Simulation summary

reidite (zirconium silicate) (I4_1/a), (100) biaxial strain, ε = -1%
functional: GGA-PBEsol
remark: doubtful
mean electron mass: 3.42 electron masses

Li2ZrWO6 (R3), -1.5% biaxial strain in the (0001) plane
functional: GGA-PBEsol
remark: doubtful: the result may have an error that comes from the set-up or the analysis
mean electron mass: 3.07 electron masses